We ran r²SCAN+rVV10 on the reaction AlMe2(OiPr) → AlMe(OiPr)* + Me* (dissociative adsorption) on bare α-Al2O3(0001) (1.37 nm² cell) and found that its length of the new Al-O bond in the product is 1.88 Å and its length of the new C-Al bond in the product is 1.98 Å.
We ran r²SCAN+rVV10 on the reaction AlCl3 → AlCl2* + Cl* (dissociative adsorption) on bare TiO<sub>2</sub> anatase (101) (computational cell spanning 1.16 nm^2) and found that its length of the new Al-O bond in the product is 1.80 Å and its length of the new Cl-Ti bond in the product is 2.23 Å.